Simulation summary

| Formula | Space group | System | Functional | Remark | Result |
|---|---|---|---|---|---|
| LiCaSi2 | Pnma, No. 62 | r2SCAN structure, axes b < a < c | LAK + Boltzmann transport with a constant mean free path | the same calculation in r2SCAN missed its lab check; so anisotropic that a polycrystal's value can lie far from the mean | apparent carrier concentration from the magnitude of the mean Hall coefficient at 295 K 1.11 ×10²² cm⁻³; Hall mobility per nm of mean free path at 295 K 2.01 cm²/(V s) |
| reaction of adsorbed N2H4 with adsorbed Cl to give adsorbed NH2NH and adsorbed HCl on Ru(0001) pre-covered with 6.9 Cl atoms per nm² | - | 1.02 nm² cell | harmonic transition-state theory on RPBE//rev-vdW-DF2 | an adsorbed state may be short-lived; the barrier may be too high, as the path starts above the reactants' lowest state | common logarithm of the rate constant of the back reaction in s⁻¹ per site, at 300 °C and unit coverages 9.0 |
| amorphous In-Ga-Zn oxide (In:Ga:Zn = 4:2:3) | - | O atom (neighbours Ga at 1.93 Å (which has 5 O), Zn at 2.02 Å (5 O), In at 2.24 Å (6 O), In at 2.26 Å (6 O)), defect-free, quenched sample 2, 1 eV broadening, energy scale calibrated to ZnO's measured peak | r2SCAN with a full core hole | such values missed their lab check; a learned potential made the glass | leading-edge position of the O K-edge XAS at σ_abs = 0.25 Mb 531.84 eV; O K-edge XAS centroid (528–548 eV) 538.60 eV; energy of the 1st of 2 peaks in the oxygen K-edge X-ray absorption spectrum 533.5 eV; O K-edge photoabsorption peak location (no. 2 of 2) 540.2 eV |
| O_i in a-In-Zn-O (In:Zn = 2:1) | - | charge 0, as a peroxide ion, with O bonded to In at 2.22 Å, In at 2.25 Å, and O bonded to In at 2.22 Å, In at 2.31 Å, Zn at 2.40 Å | r2SCAN | a learned potential made the glass | length of the O-O bond 1.483 Å; maximum harmonic wavenumber ν̃_max of the defect atoms, host held fixed 876 cm⁻¹; mean q_Bader of that O -0.72 e |
| InGaZnO4 in the amorphous state | - | O atom (bonded to 1 In, 2 Ga and 1 Zn; 3.55 Å from the defect) at an O vacancy (charge 0; the missing O was bonded to 2 In, 1 Ga and 1 Zn; nearest metals In at 1.9 Å, Zn at 2.0 Å, Ga at 2.0 Å, In at 2.1 Å and Zn at 3.3 Å) | r2SCAN | such values missed their lab check; a learned potential made the glass | ¹⁷O NMR quadrupolar coupling parameter C_Q -2.42 MHz; electric-field-gradient (EFG) asymmetry η 0.76 |
| decomposition of adsorbed CH3C(C)NC(CH3)NC(CH2)CH2 to adsorbed CH3C(N)NC(CH2)CH2 and adsorbed CH3CC on the Cu(111) surface | - | - | harmonic transition-state theory on rev-vdW-DF2 | this method missed its lab check on barriers | lg(k_fwd/s⁻¹) at 200 °C 3.2; lg(k_fwd/s⁻¹) at 300 °C 5.0; lg(k_fwd/s⁻¹) at 400 °C 6.3; common logarithm of the rate constant of the back reaction in s⁻¹ per site, at 300 °C and unit coverages 4.4 |
| PdBe12 | I4/mmm | r2SCAN structure | PBEsol + Boltzmann transport with a constant relaxation time | the same calculation in r2SCAN missed its lab check on Hall coefficients for a constant mean free path; a component's sign depends on the scattering that is assumed | weak-field ordinary Hall coefficient at 295 K with the magnetic field along the a axis 7.28 ×10⁻¹⁰ m³/C; ordinary Hall resistivity per unit field ρ_H/B at 295 K for weak B along c (negative for electron-like conduction) 3.00 ×10⁻¹⁰ m³/C; low-field ordinary Hall constant at 295 K, averaged over field directions (positive if hole-like) 5.85 ×10⁻¹⁰ m³/C |
| C-type Y2O3 | - | Ni_Y, in its lowest form at each charge | r2SCAN | not checked against measurements | donor level (0/+) above E_v 0.94 eV; d(E_T − E_V)/dp, +1/0 level 33 meV/GPa; pressure coefficient of the energy separation from the (+1/0) level up to the CBM -5 meV/GPa |
| gas-phase dissociation SiBr(NMe2)⁺ → Si(NMe2) + Br⁺ | - | - | ωB97M-V//ωB97X-D3(BJ) | not checked against measurements | E_diss at 0 K 7.01 eV |
| wurtzite AlN with Y on 16.7% of the cation sites | - | (0001) film at +3% biaxial strain, one quasi-random Al40Y8N48 cell, single domain | r2SCAN+rVV10 | not checked against measurements | e33 piezoelectric coefficient 2.33 C/m²; e31 piezoelectric coefficient -0.54 C/m²; e15 piezoelectric coefficient -0.17 C/m²; e31,f -1.59 C/m² |
| Ti(OtBu)4 adsorbed on α-cristobalite SiO2(101) with 4.9 single silanols per nm² | - | coverage 0.61 per nm², intact | HSE06-D3//r2SCAN+rVV10 | the same calculation in r2SCAN+rVV10 missed its lab check | ΔE_ads (negative means binding) -1.39 eV |
| silicon vacancy (V_Si) in the vicinity of the Si(110)-SiO2 interface | - | 6.7 Å into the Si from interface 1, at a site bonded to 4 Si | r2SCAN | one site in one model; the same calculation in HSE06 missed its lab check | defect effective U parameter centered on charge state 0 0.43 eV |